{"compound": "gaseous WO(HCOO)(OH)Cl2", "method": "ωB97X-D3(BJ)", "dipole moment μ [D]": 2.54}
{"compound": "gaseous MoH(EtCp)2(CH3)", "method": "ωB97X-D3(BJ)", "dipole moment μ [D]": 1.87}
{"compound": "gaseous FeTi2(OiPr)9Cl", "system": "from the P-1 structure with 2 formula units per primitive unit cell, ordered representation of a disordered crystal", "method": "rev-vdW-DF2", "dipole moment μ [D]": 6.16, "average Fe-Cl bond distance [angstrom]": 2.201, "average Ti-O bond distance [angstrom]": 1.994, "average Fe-O bond distance [angstrom]": 2.120, "mean bridged Fe-Ti distance [Å]": 2.985, "average Ti-Ti separation across bridges [angstrom]": 3.075}
{"compound": "gaseous RhO(EtCp)", "method": "ωB97X-D3(BJ)", "dipole moment μ [D]": 5.11}
{"compound": "gaseous Sn(hmds)(OH)", "system": "name: (bis(trimethylsilyl)amido)(hydroxo)tin", "method": "ωB97M-V without VV10//ωB97X-D3(BJ)", "μ [D]": 1.88}
{"compound": "gaseous MgC12H20N2, the monomer of Mg2(C8H11N2)2(tBu)2 (C8H11N2 has SMILES CC(C)N=Cc1ccc[n-]1)", "system": "from the crystal with space group P-1, 1 formula unit per primitive cell", "method": "rev-vdW-DF2", "dipole moment μ [D]": 3.47, "lowest harmonic frequency ω_min [1/cm]": 15}
{"compound": "gaseous MoO(HCOO)Cl2", "method": "ωB97X-D3(BJ)", "dipole moment μ [D]": 4.06}
{"compound": "gaseous In(CH3C(O)O)F2", "method": "ωB97X-D3(BJ)", "dipole moment μ [D]": 4.41}
{"compound": "gaseous Hf(HCOO)I3", "method": "ωB97X-D3(BJ)", "dipole moment μ [D]": 2.91}
{"compound": "gaseous WOBrCl3", "method": "ωB97X-D3(BJ)", "dipole moment μ [D]": 0.49}
{"compound": "gaseous TaH2I3", "method": "ωB97X-D3(BJ)", "dipole moment μ [D]": 0.77}
{"compound": "gaseous CF2C(OH)CHC(CF3)OH", "method": "PBE0-D3(BJ)", "dipole moment μ [D]": 3.64, "E_HOMO [eV]": -6.56, "calculated E_LUMO − E_HOMO [eV]": 5.48, "zero-point energy [kJ mol⁻¹]": 225.6, "standard molar entropy at 298 K [J/(mol K)]": 436}